DFT results

Task: estimate the hybrid DFT (HSE06) result for SrCu2Sn2 (space group C2/m) (uniaxial strain ∥ [001]: +2%) (remark: without LO-TO splitting).
Answer: highest phonon wavenumber at q = 0 (without LO–TO splitting) 188 cm-1

Q: What does DFT (r2SCAN) give for Fe2Co (space group P-3m1) (-3% (0001) biaxial strain) (remark: without LO-TO splitting)?
A: The highest phonon wavenumber at q = 0 (without LO–TO splitting) is 328 cm-1.

Task: estimate the MACE-MPA-0 (machine-learned potential) result for PtIr2Cu3 (space group P-6m2) (remark: without LO-TO splitting).
Answer: highest phonon wavenumber at q = 0 (without LO–TO splitting) 213 cm-1

Task: estimate the MACE-MPA-0 (machine-learned potential) result for BaZnPt2O6 (space group Amm2) (remark: without LO-TO splitting).
Answer: highest phonon wavenumber at q = 0 (without LO–TO splitting) 631 cm-1

Q: What does HISS give for GeS2 (space group I-42d) (-1.5% biaxial strain in the (001) plane) (remark: without LO-TO splitting)?
A: The highest phonon wavenumber at q = 0 (without LO–TO splitting) is 429 cm-1.

Q: What does DFT (r2SCAN) give for Sn3Pb3Si2 (space group P3m1) (remark: without LO-TO splitting)?
A: The highest phonon wavenumber at q = 0 (without LO–TO splitting) is 408 cm-1.

Q: What does PET-OMAD-S+D3(BJ) (machine-learned potential) give for CsKNa2Se2 (space group P4mm) (remark: without LO-TO splitting)?
A: The highest phonon wavenumber at q = 0 (without LO–TO splitting) is 211 cm-1.

Q: What does SevenNet-0 (machine-learned potential) give for Be4Se3O (space group P-43m) (remark: without LO-TO splitting)?
A: The highest phonon wavenumber at q = 0 (without LO–TO splitting) is 598 cm-1.

Q: What does DFT (r2SCAN) give for HfAuCuIn (space group F-43m) (remark: without LO-TO splitting)?
A: The highest phonon wavenumber at q = 0 (without LO–TO splitting) is 142 cm-1.

Q: What does DFT (PBEsol) give for Cu4AlGaS6 (space group Cm) (-1.2% (001) biaxial strain) (remark: without LO-TO splitting)?
A: The highest phonon wavenumber at q = 0 (without LO–TO splitting) is 450 cm-1.

Q: What does DFT (r2SCAN) give for V2IrC (space group R3m) (remark: without LO-TO splitting)?
A: The highest phonon wavenumber at q = 0 (without LO–TO splitting) is 734 cm-1.

Task: estimate the DFT (r2SCAN) result for HfMoB4 (space group P6/mmm) (remark: without LO-TO splitting).
Answer: highest phonon wavenumber at q = 0 (without LO–TO splitting) 799 cm-1

Q: What does PET-OMat-S (machine-learned potential) give for CoNiCd2 (space group P4/mmm) (remark: without LO-TO splitting)?
A: The highest phonon wavenumber at q = 0 (without LO–TO splitting) is 210 cm-1.

Task: estimate the DFT (PBEsol) result for Cd4Cu4As3P (space group I4mm) (in the Mg4Cu4As3P lattice) (remark: without LO-TO splitting).
Answer: highest phonon wavenumber at q = 0 (without LO–TO splitting) 288 cm-1

Task: estimate the DFT (PBEsol) result for Mo2AlRh (space group Cmmm) (remark: without LO-TO splitting).
Answer: highest phonon wavenumber at q = 0 (without LO–TO splitting) 358 cm-1

Q: What does DFT (r2SCAN) give for AgIn3As2Se2 (space group P-4m2) (remark: without LO-TO splitting)?
A: The highest phonon wavenumber at q = 0 (without LO–TO splitting) is 225 cm-1.